Q: What does r2SCAN give for Si substituting for N in cubic Hf3N4 (I-43d) (1 in 16)?
A: The calculated largest energy gap near the Fermi level is 0.472 eV and the calculated energy gap between occupied and unoccupied states is 0.000 eV.
In experiments on undoped Hf3N4 (cubic Th3P4 type, I-43d), the band gap is 1.8 eV (nearly direct; spectroscopy combined with theory, soft X-ray spectroscopy).

Task: estimate the PBEsol result for monoclinic InGaAl2N4 (Cm, #8).
Answer: calculated largest energy gap near the Fermi level 1.706 eV and calculated energy gap between occupied and unoccupied states 1.706 eV